1. pristine α-Al2O3(0001), surface Al atom (bonded to 3 O, and to C of the adsorbate; 0.2 Å above the adsorbate-free surface's top heavy atom) beside intact adsorbed CO, coverage = 0.73/nm2: r2SCAN+rVV10 bond length Al-O 1.70 Å, bond length Al-C (to the adsorbate) 2.15 Å
2. α-cristobalite SiO2(101) surface with 4.9 single silanol groups per nm², Al atom (in CH4AlO; bonded to O and C, and to 2 O of the surface) of the adsorbed product of the step O-AlMe2* + H2O → O-AlMe(OH)* + CH4 (earlier: AlMe3 monomer binds at O-H and loses Me as CH4), coverage = 0.61/nm2: r2SCAN+rVV10 (remark: the product may have lower forms) bond length Al-O 1.74 Å, bond length Al-C 1.94 Å, shortest bond length Al-O (to the surface) 1.73 Å, longest bond length Al-O (to the surface) 1.98 Å, height above the adsorbate-free surface's top heavy atom 0.9 Å